Formula	Space group	Case	Functional	Remark	Surface energy [J/m2]
Ba7VW8O32	P1, no. 1	(111) surface plane	r2SCAN	-	0.50
MoNi15Si24	P3m1, no. 156	(0001) surface plane, treated as non-magnetic	r2SCAN	-	1.71
CdGeN2	Pna2_1, no. 33	(210) surface plane	r2SCAN+rVV10	-	1.79
Ni7SnO16	P-3m1, no. 164	(0001) surface plane, treated as non-magnetic	r2SCAN+U+rVV10	-	0.20
CaZn12	I4/mmm, no. 139	(101) surface plane	r2SCAN	-	0.92
InBi2Te	P4/mmm	(210) surface	r2SCAN+rVV10	-	0.41
Ag8Hg3Sn4ReSe16	P1	(11-1) surface	r2SCAN+rVV10	-	0.30
NaHgGe	P21/c	(011) surface	LDA	-	0.52
La3BiO2	C2/m, no. 12	(001) surface plane	r2SCAN+rVV10	-	0.60
Pr2CuGa7	P4mm	(111) surface	r2SCAN	-	0.93
Zr3Pt4	R-3, no. 148	(14-50) surface plane	r2SCAN	-	1.59
Sr2F5	R-3m, no. 166	(11-20) surface plane	r2SCAN+rVV10	may be polar	0.62
Mg5Te4Se	P3m1	(10-10) surface	r2SCAN+rVV10	-	0.44
SrRu2O6	P-31m, no. 162	(0001) surface plane	r2SCAN	-	0.87
Zr7Co3	P6_3mc, no. 186	(0001) surface plane, treated as non-magnetic	r2SCAN	-	1.88
NiRhSb6	C2/m, no. 12	(10-1) surface plane, treated as non-magnetic	PBEsol	-	0.72
BiTaO4	Pnna	(101) surface	r2SCAN	-	0.84
Hf3Al2N	P4132	(110) surface	r2SCAN	-	1.97
NiAs-type PtSb	P63/mmc	(21-30) surface	r2SCAN	-	0.72
Mg2GaSbO6	R3	(10-14) surface	r2SCAN	may be polar	1.68
columbite-type MgNb2O6	-	(211) surface plane	r2SCAN+rVV10	-	1.31
Pt5ZnSi	P4/mmm, no. 123	(113) surface plane	r2SCAN	-	1.74
La12Y11GaO24(O2)12	Cm, no. 8	(11-1) surface plane	r2SCAN	-	0.90
Ga3W(NO2)4(NO3)16	P1, no. 1	(20-1) surface plane	r2SCAN+rVV10	perhaps lowered by a distortion	0.21
Sb2TeS5	Cmcm, no. 63	(100) surface plane	r2SCAN+D4	-	0.10
PdAu	Pmma, no. 51	(011) surface plane	r2SCAN	-	1.28
Cu10Hg3Zn2Sn5S20	C2, no. 5	(001) surface plane	r2SCAN	-	0.48
HfWRe	Imma, no. 74	(013) surface plane	r2SCAN	-	3.21
MgAg6Zn6	Immm, no. 71	(010) surface plane	r2SCAN	-	1.03
ScSi	Pnma, no. 62	(010) surface plane	r2SCAN	-	1.42
Sr2AuSb	Fm-3m, no. 225	(111) surface plane	r2SCAN+rVV10	-	0.65
AgBi3	Imm2	(141) surface	r2SCAN+D4	-	0.43